Computed values

* TiN(001)/a-HfO2/TiN(001) stack with 5.2 extra O atoms per nm², N atom (bonded to 1 Al at 1.86 Å and 3 Ti at 1.97 to 2.03 Å; bonded to the added Al; in the electrode's outer plane) at Al on Ti's site (0.9 Å outside the electrode's outer plane) in a stack: PBEsol ΔSCF on r2SCAN geometries (remark: atoms' shifts narrowly missed their lab check; one small model of the interface; the stack has a lower, rebuilt form; includes a wider rearrangement of the stack; atoms move off their sites) XPS binding-energy shift of N 1s from the same atom's defect-free value -0.51 eV, initial-state part of the defect-induced N 1s BE shift (same atom, with vs. without the defect) -0.71 eV, final-state relaxation contribution to the N 1s BE shift vs. the same atom with no defect 0.20 eV
* bare Mo(110), N atom (in C8H24N4Ta; bonded to 2 C and Ta, and to Mo of the surface; N-C 1.45 to 1.47 Å, N-Ta 2.35 Å, N-surface Mo 2.19 Å) of reacted Ta(NMe2)5 (split into C8H24N4Ta (on Mo) and C2H6N (on Mo)), coverage 0.89 per nm²: RPBE ΔSCF on r2SCAN+rVV10 geometries (remark: not checked against measurements; other products may be lower) shift in nitrogen 1s binding energy from the mean value for inequivalent nitrogen atoms bonded to 2 C and Ta in gaseous pentakis(dimethylamino)tantalum, after addition of the adsorbate-free surface's work function 0.27 eV
* bare Ir(111), N atom (in N2; bonded to N) of reacted N2O (split into N2 (on Ir) and O (on Ir)), coverage 0.98 per nm²: RPBE ΔSCF on r2SCAN+rVV10 geometries (remark: not checked against measurements; other products may be lower) N 1s XPS chemical shift referenced to N bonded to N in gas-phase N2O, with the work function of the surface without adsorbate added -4.10 eV
* adsorbate-free W (110) facet, N atom (bonded to 3 C, and to W of the surface) of intact adsorbed NMe3, surface coverage 0.88 nm⁻²: RPBE ΔSCF on r2SCAN+rVV10 geometries (remark: not checked against measurements) core-level N 1s binding-energy shift (relative to N bonded to 3 C in gaseous NMe3, after adding the adsorbate-free surface's work function) 0.31 eV
* sinoite (disilicon dinitride oxide), Al-on-Si substitution (AlSi), charge -1, atom: N with 2 Si at 1.68 Å and 1 Al at 1.83 Å, 1.8 Å from the defect: PBEsol ΔSCF on r2SCAN geometries (remark: such values missed their lab check) N 1s BE shift vs. pristine crystal -1.53 eV
* Si(100)-p(2×2) (clean, buckled dimers), N atom (bonded to 2 H and C, and to Si of the surface) of intact adsorbed MeNH2, surface coverage 0.85 nm⁻²: r2SCAN ΔSCF on r2SCAN+rVV10 geometries (remark: not checked against measurements) core-level N 1s binding-energy shift (relative to N bonded to 2 H and C in gaseous MeNH2) 1.51 eV, initial-state part of the N 1s shift (relative to N bonded to 2 H and C in gaseous MeNH2) 4.23 eV, final-state (screening) part of the N 1s shift (relative to N bonded to 2 H and C in gaseous MeNH2) -2.72 eV
* Si3N4/Si(001) stack, N atom (bonded to 3 Si at 1.75 to 1.79 Å; 4.4 Å into the amorphous Si3N4 from the interface) in a stack: HSE06 ΔSCF (remark: atoms' shifts narrowly missed their lab check; one small model of the interface) N 1s core-level shift with respect to the mean binding energy in the a-Si3N4 interior 0.11 eV
* Si3N4 on the polar faces of GaN, N atom (bonded to 1 Si at 1.75 Å and 3 Ga at 1.93 to 2.02 Å; 0.8 Å into the GaN from the interface at the N face (000-1) of GaN) in a stack: r2SCAN ΔSCF on HSE06 geometries (remark: atoms' shifts narrowly missed their lab check; one small model of the interface) N 1s binding energy shift relative to the average inside the GaN layer 0.50 eV
* aluminium nitride (AlN), N vacancy complexed with a Mg-on-Al substitution (VN–MgAl), charge 0, atom: N with 3 Al at 1.84 to 1.85 Å and 1 Mg at 2.01 Å, 2.0 Å from the defect: HSE06 ΔSCF on r2SCAN geometries (remark: such values missed their lab check) N 1s BE shift vs. pristine crystal -0.72 eV
* amorphous SiO2 surface with OH at an areal density of 4.1 nm⁻², N atom (in C12H31MoN4; bonded to H, 2 C and Mo) of reacted Mo(NtBu)2(NMe2)2 (turned into C12H31MoN4 (with H from the slab, on O)), surface coverage 0.34 nm⁻²: r2SCAN ΔSCF on r2SCAN+rVV10 geometries (remark: not checked against measurements; one small patch, and a learned potential made the glass; the surface is metastable, as it has a lower form; other products may be lower) core-level N 1s binding-energy shift (relative to N bonded to 2 C and Mo in gaseous Mo(NtBu)2(NMe2)2) 2.11 eV, initial-state part of the N 1s shift (relative to N bonded to 2 C and Mo in gaseous Mo(NtBu)2(NMe2)2) 1.94 eV, final-state (screening) part of the N 1s shift (relative to N bonded to 2 C and Mo in gaseous Mo(NtBu)2(NMe2)2) 0.17 eV
* Al0.25Ga0.75N/Si3N4 heterostructure formed on the polar surfaces of Al0.25Ga0.75N, N atom (bonded to 1 Al at 1.81 Å and 2 Ga at 1.85 Å; 3.7 Å from the defect's centre; 1.0 Å into the Al0.25Ga0.75N from the interface at the N face (000-1) of Al0.25Ga0.75N) at an N vacancy (charge -1; 2.3 Å into the amorphous Si3N4 from the interface at the N face (000-1) of Al0.25Ga0.75N) in a stack: PBEsol ΔSCF on HSE06 geometries (remark: atoms' shifts narrowly missed their lab check; one small model of the interface; includes a wider rearrangement of the stack; a bond of the stack has broken) N 1s BE shift (reference: mean line position inside defect-free Al0.25Ga0.75N) -1.69 eV, initial-state contribution to the N 1s core-level shift relative to the mean line position inside defect-free Al0.25Ga0.75N -1.78 eV, total N 1s BE shift minus its initial-state part (ref. mean line inside defect-free Al0.25Ga0.75N) 0.09 eV
* hydroxylated monoclinic HfO2(-111) surface (2.3 terminal OH/nm², 2.3 bridging OH/nm²), N atom (bonded to 2 C and Zr, and to Hf of the surface; one of 2 alike) of intact adsorbed Zr(NMe2)4, surface coverage 0.76 nm⁻²: PBEsol ΔSCF on r2SCAN+rVV10 geometries (remark: not checked against measurements; at best metastable, as a reacted form is lower) N 1s core-electron binding energy shift (ΔCEBE) from N attached to 2 C and one Zr in gaseous Zr(N(CH3)2)4 -0.09 eV
* SiO2 on the polar faces of GaN, N atom (bonded to 3 Ga at 1.84 Å; 0.0 Å from the defect's centre; 1.0 Å into the GaN from the interface at the N face (000-1) of GaN) at an N dangling bond (backed by three Ga) (charge -1; 1.0 Å into the GaN from the interface at the N face (000-1) of GaN) in a stack: PBEsol ΔSCF on HSE06 geometries (remark: atoms' shifts narrowly missed their lab check; one small model of the interface) N 1s BE shift (reference: mean line position inside defect-free GaN) -1.83 eV, initial-state contribution to the N 1s core-level shift relative to the mean line position inside defect-free GaN -1.98 eV, total N 1s BE shift minus its initial-state part (ref. mean line inside defect-free GaN) 0.15 eV
* adsorbate-free Ru (0001) facet, N atom (in C8H24N4Ta; bonded to 2 C and Ta, and to Ru of the surface; N-C 1.46 Å, N-Ta 2.32 Å, N-surface Ru 2.15 Å) of reacted Ta(NMe2)5 (split into C8H24N4Ta (on Ru) and C2H6N (on Ru)), surface coverage 0.99 nm⁻²: RPBE ΔSCF on r2SCAN+rVV10 geometries (remark: not checked against measurements; other products may be lower) shift in nitrogen 1s binding energy from the mean value for inequivalent nitrogen atoms bonded to 2 C and Ta in gaseous pentakis(dimethylamino)tantalum, after addition of the adsorbate-free surface's work function 0.59 eV
* bare RuAl(110), N atom (bonded to 2 H and C, and to Ru of the surface) of intact adsorbed MeNH2, coverage 1.00 per nm²: RPBE ΔSCF on r2SCAN+rVV10 geometries (remark: not checked against measurements) core-level N 1s binding-energy shift (relative to N bonded to 2 H and C in gaseous MeNH2, after adding the adsorbate-free surface's work function) -0.41 eV
* beta-trisilicon tetranitride [P6_3/m], Ge-on-Si substitution complexed with a C-on-Si substitution (GeSi–CSi), charge -2, atom: N with 1 C at 1.48 Å, 1 Si at 1.72 Å and 1 Ge at 1.86 Å, 1.5 Å from the defect: PBEsol ΔSCF on r2SCAN geometries (remark: such values missed their lab check) N 1s XPS chemical shift vs. the equivalent site in the defect-free crystal -0.76 eV, N 1s core-level binding energy shift relative to the average over N sites in the perfect crystal -0.66 eV
* junction of amorphous HfO2 and amorphous SiO2 between TiN(001) slabs with its oxygen content raised by 1.7 atoms per square nanometer, N atom (bonded to 5 Ti at 2.07 to 2.19 Å and 1 La at 2.85 Å; bonded to the added La; in the electrode's outer plane against the amorphous HfO2) at La on Hf's site (2.9 Å into the amorphous HfO2 from the electrode's outer plane) in a stack: r2SCAN ΔSCF (remark: atoms' shifts narrowly missed their lab check; one small model of the interface; includes a wider rearrangement of the stack) XPS binding-energy shift of N 1s from the same atom's defect-free value -0.06 eV
* adsorbate-free Cu (111) facet, N atom (bonded to 2 C) of intact adsorbed 1,2,4-triazole, surface coverage 1.14 nm⁻²: RPBE ΔSCF on r2SCAN+rVV10 geometries (remark: not checked against measurements; a charge-transfer final state, so the main line may lie higher) core-level N 1s binding-energy shift (relative to N bonded to 2 C in gaseous triazole, after adding the adsorbate-free surface's work function) -1.05 eV
* gallium mononitride (GaN), N self-interstitial complexed with a Ge-on-Ga substitution (N_i–Ge_Ga), charge 0, atom: N with 1 N at 1.43 Å and 2 Ga at 1.84 Å, part of the defect: HSE06 ΔSCF on r2SCAN geometries (remark: such values missed their lab check) N 1s BE shift vs. pristine crystal -0.56 eV
* zircon-type hafnium(IV) silicate, O vacancy complexed with a N-on-O substitution (VO–NO), charge -1, atom: N with 1 Si at 1.67 Å and 2 Hf at 2.03 to 2.11 Å, part of the defect: PBEsol ΔSCF on r2SCAN geometries (remark: such values missed their lab check) N 1s XPS chemical shift vs. N on the O site (q = -1) 0.21 eV
* adsorbate-free Al (111) facet, N atom (bonded to 2 C and Hf, and to Al of the surface; one of 2 alike) of intact adsorbed Hf(NMe2)4, surface coverage 0.91 nm⁻²: RPBE ΔSCF on r2SCAN+rVV10 geometries (remark: not checked against measurements) work-function-corrected N 1s BE shift (adsorbate-free surface Φ added) relative to N bonded to 2 C and Hf in gas-phase TDMAHf -0.20 eV
* HfZrO4 [Pc], F on O's site next to N on O's site, polar orthorhombic phase, Hf and Zr in alternate (001) planes, charge 0, on the O site with 2 Zr at 2.04 to 2.16 Å and 1 Hf at 2.13 Å and the O site with 2 Hf at 2.12 to 2.24 Å and 2 Zr at 2.15 to 2.26 Å, atom: N with 2 Zr at 2.10 to 2.20 Å, 2 Hf at 2.12 to 2.17 Å, 1 F at 2.53 Å and 4 O at 2.60 to 2.72 Å, part of the defect: HSE06 ΔSCF on r2SCAN geometries (remark: such values missed their lab check) N 1s XPS chemical shift vs. N on the O site (q = -1) 0.26 eV
* Ge(100)-p(2×2) (clean, buckled dimers), N atom (in C2H6N; bonded to 2 C, and to Ge of the surface) of the adsorbed product of the step Hf(NMe2)4 → Hf(NMe2)3* + NMe2*, surface coverage 0.78 nm⁻²: HSE06 ΔSCF on r2SCAN+rVV10 geometries (remark: not checked against measurements; the product may have lower forms) N 1s BE shift from N attached to 2 C and one Hf in TDMAHf vapor -0.47 eV
* clean NiAl(110), N atom (bonded to 2 C and Al, and to Al of the surface; one of 2 alike) of intact adsorbed Al(NMe2)3, surface coverage 1.08 nm⁻²: PBEsol ΔSCF on r2SCAN+rVV10 geometries (remark: not checked against measurements) core-level N 1s binding-energy shift (relative to N bonded to 2 C and Al in gaseous Al(NMe2)3, after adding the adsorbate-free surface's work function) -0.12 eV
* Al2O3 on (0001) GaN, N atom (bonded to 1 H at 1.01 Å and 3 Ga at 1.96 to 1.97 Å; bonded to the added H; 1.3 Å into the GaN from the interface at the N face (000-1) of GaN) at interstitial H (charge +1; 2.3 Å into the GaN from the interface at the N face (000-1) of GaN) in a stack: HSE06 ΔSCF (remark: atoms' shifts narrowly missed their lab check; one small model of the interface; the glass has partly ordered) XPS binding-energy shift of N 1s from the same atom's defect-free value 1.16 eV
* clean TiN(100), N atom (bonded to C and N, and to Ti of the surface) of intact adsorbed 1,2,4-triazole, surface coverage 0.86 nm⁻²: RPBE ΔSCF on r2SCAN+rVV10 geometries (remark: not checked against measurements) core-level N 1s binding-energy shift (relative to N bonded to C and N in gaseous triazole, after adding the adsorbate-free surface's work function) -2.78 eV
* bare Co(0001), N atom (in N2; bonded to N) of reacted N2O (split into N2 (on Co) and O (on Co)), coverage 1.19 per nm²: PBEsol ΔSCF on r2SCAN+rVV10 geometries (remark: not checked against measurements; other products may be lower) core-level N 1s binding-energy shift (relative to N bonded to N and O in gaseous N2O, after adding the adsorbate-free surface's work function) -8.39 eV
* bare amorphous InGaZnO4, N atom (bonded to 2 C and In, and to Ga of the surface) of intact adsorbed In(NMe2)3, coverage 0.86 per nm²: HSE06 ΔSCF on r2SCAN+rVV10 geometries (remark: not checked against measurements; one small patch, and a learned potential made the glass) core-level N 1s binding-energy shift (relative to N bonded to 2 C and In in gaseous In(NMe2)3) 1.01 eV
* c-boron nitride, O-on-N substitution (ON), charge +1, atom: N with 4 B at 1.53 to 1.58 Å, 2.5 Å from the defect: r2SCAN ΔSCF (remark: such values missed their lab check) N 1s BE shift vs. pristine crystal 0.82 eV, N 1s initial-state CLS vs. defect-free bulk 0.80 eV, final-state contribution to the N 1s core-level shift relative to the perfect crystal 0.02 eV
* beta-gallia, H at an interstitial site complexed with a N-on-O substitution (H_i–N_O), charge 0, on the O site with 3 Ga at 1.84 to 1.94 Å, atom: N with 1 H at 1.03 Å and 3 Ga at 1.88 to 1.96 Å, part of the defect: HSE06 ΔSCF on r2SCAN geometries (remark: such values missed their lab check) N 1s XPS chemical shift vs. N on the O site (q = -1) 1.75 eV
* clean NiSi(010) surface (indexed in Pnma with b as the shortest axis), N atom (bonded to 2 Si and 2 Ni of the surface) of adsorbed atomic N, surface coverage 0.89 nm⁻²: PBEsol ΔSCF on r2SCAN+rVV10 geometries (remark: not checked against measurements; the thin slab distorts; the surface is metastable, as it has a lower form) ΔBE(N 1s) vs. N bonded to 3 H in gas-phase NH3, after adding the work function Φ of the adsorbate-free surface -3.90 eV
* monoclinic zirconium oxide [P2_1/c], N-on-O substitution complexed with a Ge-on-Zr substitution (NO–GeZr), charge -1, on the O site with 4 Zr at 2.15 to 2.27 Å, atom: N with 1 Ge at 1.87 Å and 3 Zr at 2.23 to 2.42 Å, part of the defect: r2SCAN ΔSCF (remark: such values missed their lab check) N 1s XPS chemical shift vs. N on the O site (q = -1) 0.72 eV, initial-state contribution to the N 1s core-level shift relative to substitutional N on the O site in charge state -1 0.79 eV, final-state screening term in ΔE_B(N 1s) relative to N_O(q = -1) -0.07 eV